formula	symmetry	case	functional	average DOS within approximately ±0.4 eV of the Fermi level [states/eV per atom]
Mo4C3Si	Pmm2	neutral Si-on-C antisite (site 3 of 3), 32-atom cell	PBEsol	0.372